Q: What does r²SCAN give for a (1 1 0) slab of RhIrP (F-43m, No. 216) (remark: on (110), next to Ir and Rh)?
A: The dissociative chemisorption energy of H<sub>2</sub>O with fragments on neighbouring sites at the r²SCAN level is -0.62 eV.

Task: estimate the r²SCAN result for V5Ni2Ge (Pmm2).
Answer: bulk modulus K 207 GPa

Q: What does r²SCAN give for the (111) surface of Y2GeSi (P21/m)?
A: The surface energy is 1.08 J/m^2.

Q: What does r²SCAN give for TlGa<sub>3</sub>F<sub>12</sub> (R-3m, No. 166)?
A: The volume per atom is 17.6 Å³/atom.

Task: estimate the r²SCAN result for the (100) surface of Sr2Ca4PbSiO2 (I4/mmm) (remark: on (100), N next to Ca, H to O and Sr).
Answer: DFT-r2SCAN reaction barrier for NH<sub>3</sub> dissociation from the adsorbed molecular precursor 0.33 eV and transition-state energy E<sub>TS</sub> for dissociative adsorption of NH<sub>3</sub> (r²SCAN) -0.45 eV

Task: estimate the r²SCAN result for MgIn<sub>5</sub>Nb<sub>6</sub>O<sub>24</sub> (P-1, No. 2).
Answer: modulus of rigidity (G) 66 GPa and Young modulus 175 GPa

Q: What does r²SCAN give for Zn<sub>2</sub>Al<sub>2</sub>S<sub>5</sub> (P2<sub>1</sub>, No. 4)?
A: The density is 3.06 g/cm3, the ΔE vs. competing phases is 15 meV/atom and the energy of cohesion is 3.90 eV atom⁻¹.

Q: What does r²SCAN+U+rVV10 give for a (1 3 -5) slab of lithium dimolybdate (C2/c, No. 15)?
A: The surface energy is 0.46 J/m^2.

Task: estimate the r²SCAN+U result for Al3CrO6 (P21/m).
Answer: density 3.91 g/cm3 and ΔE vs. competing phases 25 meV/atom

Task: estimate the r²SCAN result for a (0 0 1) slab of CsZr<sub>10</sub>O<sub>4</sub>N<sub>8</sub> (P2/m, No. 10).
Answer: surface energy 0.08 J/m^2

Task: estimate the vdW-DF3-opt2 result for MgMoS<sub>4</sub> (P-42m, No. 111).
Answer: magnetic moment per atom 0.00 μB/atom

Task: estimate the r²SCAN+U result for Ni<sub>2</sub>PtIrO<sub>8</sub> (Cmmm, No. 65).
Answer: density 8.41 g/cm3, ΔE vs. competing phases 13 meV/atom and DOS(E<sub>F</sub>) 0.28 per eV per atom

Q: What does r²SCAN give for Tc<sub>9</sub>Al<sub>8</sub>Ge<sub>10</sub> (Pmm2, No. 25)?
A: The formation energy from the elements is -0.41 eV atom⁻¹.

Task: estimate the r²SCAN result for Gd<sub>2</sub>RhAg (P4/mmm, No. 123).
Answer: bulk modulus K 84 GPa

Task: estimate the r²SCAN result for NiRu<sub>3</sub> (P6<sub>3</sub>/mmc, No. 194).
Answer: formation energy from the elements 0.12 eV atom⁻¹

Q: What does r²SCAN+U give for KAg<sub>23</sub>Ni<sub>7</sub>AuF<sub>48</sub> (P-1, No. 2)?
A: The density is 6.13 g/cm3.

Task: estimate the r²SCAN result for a (13-41) slab of ScTi<sub>6</sub>Ru<sub>7</sub> (R-3, No. 148).
Answer: surface energy 2.97 J/m^2

Q: What does r²SCAN+rVV10 give for Cs<sub>6</sub>Br<sub>7</sub> (P2/m, No. 10)?
A: The mean specific surface energy of the Wulff polyhedron is 0.23 J/m^2, the fraction of the Wulff shape covered by the predominant {hkl} family is 20 %, the flatness of the minimum-surface-energy crystal shape is 1.07, the degree of elongation of the equilibrium particle shape is 1.05, the sphericity of the equilibrium crystal shape is 0.92 and the E<sub>form</sub> (5 nm NP) is -1.823 eV atom⁻¹.

Task: estimate the r²SCAN+rVV10 result for Cd<sub>5</sub>(SH)S<sub>4</sub>Cl (Pmn2<sub>1</sub>, No. 31).
Answer: magnetic moment per atom 0.00 μB/atom

Q: What does HSE06 give for MgZnSiO<sub>4</sub> (Pnma, No. 62)?
A: The calculated minimum direct band gap is 5.21 eV, the density is 4.10 g/cm3 and the ΔE vs. competing phases is 39 meV/atom.

Q: What does HSEsol give for Cu<sub>3</sub>TaTeSeS<sub>2</sub> (Cm, No. 8)?
A: The calculated bandgap is 2.26 eV.

Q: What does HSE06 give for CdBeTe<sub>2</sub> (Pna2<sub>1</sub>, No. 33)?
A: The calculated bandgap is 2.73 eV.

Q: What does r²SCAN+rVV10 give for Sc<sub>3</sub>RuBr<sub>4</sub> (P2<sub>1</sub>/m, No. 11)?
A: The formation energy from the elements is -1.45 eV atom⁻¹.

Task: estimate the G0W0@r²SCAN result for cubic perovskite thallium magnesium trifluoride.
Answer: calculated G0W0 band gap 7.02 eV

Q: What does r²SCAN give for Ba<sub>3</sub>Ca<sub>4</sub>Ge<sub>13</sub> (P2<sub>1</sub>/m, No. 11)?
A: The magnetic moment per atom is 0.00 μB/atom.

Task: estimate the HSE06 result for Gd3ZrO5N (Cmc21).
Answer: calculated minimum direct band gap 3.04 eV, calculated band gap in the presence of spin-orbit coupling 3.03 eV, density 7.53 g/cm3 and ΔE vs. competing phases 79 meV/atom

Task: estimate the BEEF-vdW result for CaTbTl2 (P4/mmm).
Answer: density 8.63 g/cm3 and DOS(E<sub>F</sub>) 0.65 per eV per atom

Q: What does r²SCAN give for NaSc6N2 (P-3m1)?
A: The density is 3.05 g/cm3, the ΔE vs. competing phases is 47 meV/atom, the energy of cohesion is 4.80 eV atom⁻¹ and the DOS(E<sub>F</sub>) is 0.45 per eV per atom.

Task: estimate the r²SCAN+D4 result for TiMo<sub>3</sub>Te<sub>8</sub> (P-3m1, No. 164).
Answer: density 7.16 g/cm3, ΔE vs. competing phases 46 meV/atom and DOS(E<sub>F</sub>) 0.42 per eV per atom

Task: estimate the r²SCAN result for Ba6Ca4V6O25 (P-3).
Answer: formation energy from the elements -3.10 eV atom⁻¹

Q: What does HSE06 give for LiY<sub>8</sub>Cu<sub>3</sub>P<sub>4</sub>O<sub>8</sub> (Aem2, No. 39)?
A: The calculated band gap in the presence of spin-orbit coupling is 1.00 eV.

Q: What does r²SCAN give for Ba<sub>3</sub>Ca<sub>4</sub>H<sub>12</sub>BrCl (P-6, No. 174)?
A: The volume per atom is 16.1 Å³/atom.